Ga6Te3SeS2 (Cm), free-standing 2D crystal, 1L / r²SCAN+rVV10+SOC / calculated bandgap energy 1.8 eV
In2Al2NP3 (11-20) surface (P3m1), 9.6 Å thick film / r²SCAN / calculated bandgap energy 1.1 eV
TiTe4 (P4/mcc) / PBEsol+DMFT / calculated bandgap energy 0.0 eV
Ta3Cu2Al3 (P3m1) / HSE06 / calculated bandgap energy 0.0 eV